crystal & space group & case & functional & remark & result \\
\hline
Sn2Te5 & C2/m, #12 & - & r2SCAN+rVV10 & - & net magnetic moment μ 0.00 μ_B/atom \\
CaMg5O6 & C2/m, #12 & - & Boltzmann equation in r2SCAN & - & anisotropy factor κ_lat(max)/κ_lat(min) at T = 300 K from the BTE with the r2SCAN meta-GGA 1.17; worst-direction phonon thermal conductivity k_ph at 300 K (Boltzmann transport, r2SCAN) 13.47 W m⁻¹ K⁻¹; mean phonon Γ/ω (r2SCAN, 300 K) 1.3 %; average lattice thermal conductivity at 300 K (r2SCAN) 14.67 W m⁻¹ K⁻¹ \\
Tm2Ni2In & P4/mbm, #127 & - & linear response in r2SCAN & - & electron-phonon mass enhancement parameter λ 0.35 \\
CoTi4S8 & C2/m & - & r2SCAN, from the optical spectrum & - & Drude plasma frequency 2.06 eV \\
BaMnS2 & Pnma & gap: own, wavelength: 193, period: 100, width: 30, height: 150 & Meep, on r2SCAN & - & wire-grid polarizer extinction ratio at 193 nm 36.9 dB; WGP transmittance at 193 nm 27 % \\
CaLaPt2P2 & P-3m1 & - & DFT-r2SCAN & - & net magnetic moment μ 0.00 μ_B/atom \\
Ca2Si5N8 & Cc, #9 & - & DD-r2SCANH & - & offset of the lowest direct gap above the band gap computed with DD-r²SCANH 0.22 eV \\
La3InTe6 & Cmc2_1, #36 & - & DFT-r2SCAN & - & crystal density 5.76 g/cm^3; E_hull (compound itself excluded from the hull) 22 meV/atom; crystal binding energy relative to isolated atoms 4.29 eV/atom \\
Y2In & P6_3/mmc, #194 & - & DFT-r2SCAN & - & width of the photon-energy range with indefinite permittivity 0.00 eV; chroma in the L*a*b* color space 5; CIE 1976 lightness (L*) 73; a* value 3; b* color value (+ yellow, − blue) 4; minimum plasma energy over polarizations 2.35 eV \\
SrCoSi & P4/nmm & - & DFT-r2SCAN & - & formation energy -0.42 eV/atom \\
Ba3In4O9 & R32, #155 & (10-14) face & r2SCAN+rVV10 & - & surface energy σ 1.26 J m⁻² \\
AlS (aluminum monosulfide) & P6_3/mmc, #194 & - & r2SCAN+rVV10 & - & average volume per atom 21.8 A^3/atom \\
PdAg2S & Cmcm & (010) surface & r2SCAN+rVV10 & - & vacuum work function 4.63 eV \\
ZrSi2 (zirconium disilicide) & Cmcm, #63 & (130) face & DFT-r2SCAN & - & surface energy σ 1.55 J m⁻² \\
MnNi2As & Fm-3m & double counting: fixed, bands: r2scan, kelvin: 600, wavelength: 5000 & r2SCAN+DMFT at 600 K with no U on the anions and a fixed double counting & - & E_g from paramagnetic DMFT optics 0.0 eV; reflectance at a wavelength of 5000 nm from dynamical mean-field theory 85 %; optical absorption coefficient α at λ = 5000 nm (DMFT) 29.6 per μm; optical spectral weight ratio SW_DMFT/SW_band (0.5 eV cutoff) 62 %; flat-surface solar absorptivity calculated by DMFT 42.6 %; daylight transmittance of a 10 nm film of the metal from dynamical mean-field theory 25 % \\
Cu2In2Te3S & C2 & (101) surface & r2SCAN+rVV10 & - & surface energy σ 0.51 J m⁻² \\
Sc2SiS & I4_1/amd, #141 & temperature: 300 & DFT-HSE06 & without scattering by electrons; metallic, and in good metals electrons carry most of the heat; the lattice part leaves out scattering by electrons, so may be too high & κ_ph at 300 K along the most thermally conductive direction, from the BTE at the HSE06 level 30.04 W m⁻¹ K⁻¹; isotopically pure mean κ_L at 300 K (HSE06, BTE) 26.77 W m⁻¹ K⁻¹; 300 K lattice thermal conductivity (LTC) along a from the Peierls–Boltzmann equation using HSE06 30.04 W m⁻¹ K⁻¹; phononic thermal conductivity κ_ph parallel to the crystallographic b axis at 300 K from the BTE at the HSE06 level 30.04 W m⁻¹ K⁻¹; c-axis κ_l at T = 300 K obtained by solving the BTE at the HSE06 level 19.59 W m⁻¹ K⁻¹ \\
La2Mn2O3Se2 & I4/mmm & - & DFT-r2SCAN & - & crystal density 6.09 g/cm^3; E_hull (compound itself excluded from the hull) -5 meV/atom; crystal binding energy relative to isolated atoms 5.64 eV/atom \\
ThZrSb & I4/mmm, #139 & - & DFT-r2SCAN & - & ħω_p (r²SCAN) 2.89 eV; electrical resistivity of a square nanowire 8 nm wide at 300 K (r2SCAN) 60.4 μΩ·cm; phonon-limited resistivity at 77 K from the Ziman formula (r2SCAN) 8.73 μΩ·cm; r2SCAN Drude scattering time τ at 300 K 12.2 fs; phonon-limited temperature coefficient of resistivity α (r2SCAN, 300 K) 0.352 % per K; ratio of the resistivity along the least conductive direction to that along the most conductive 3.45 \\
Sr3AsP & Pnma, #62 & - & G₀W₀@r2SCAN (with r2SCAN's spin-orbit coupling added) & - & calculated spin-orbit-corrected G0W0 minimum direct gap 1.77 eV; calculated minimum direct gap minus fundamental gap from G0W0 with spin-orbit coupling 0.00 eV \\
Ag2ZnSnS4 & I-42m & - & ensemble Monte Carlo (on r2SCAN's valleys corrected by HSE06) & - & average electron velocity over the first 50 nm at 100 kV/cm 2.52 10⁷ cm/s; electron drift velocity at 100 kV/cm 1.16 10⁷ cm/s \\
NbGa3 & I4/mmm & - & DFT-r2SCAN & - & r2SCAN-calculated λ × mean-squared phonon energy 58 meV²; α²F-weighted log-average phonon energy from r2SCAN 19.2 meV; clean-limit depairing current density 0.00 MA/cm² \\
HgBeS2 & I-42d & - & BSE on r2SCAN & - & S K-edge XLD 0.07 Mb; energy of the first S K-edge peak below the conduction band minimum (BSE) 0.1 eV \\
InAsSe & Cmc2_1, #36 & - & r2SCAN+rVV10 & - & crystal density 5.00 g/cm^3; E_hull (compound itself excluded from the hull) 60 meV/atom; crystal binding energy relative to isolated atoms 3.20 eV/atom \\